Computed values

[r2SCAN] Al3Mn4Zr2C3 (C2/c) (remark: metallic, and in good metals electrons carry most of the heat): bulk over shear modulus = 1.16, longitudinal sound speed = 7.20 km/s, transverse sound speed = 4.57 km/s, mean sound speed = 5.02 km/s, Debye temperature = 641 K, minimum lattice thermal conductivity = 1.7 W/(m K)
[r2SCAN] K2BaPu2O7 (I4/mmm): sizes of spin moments (with spin-orbit coupling, Pu) = 2.50 μB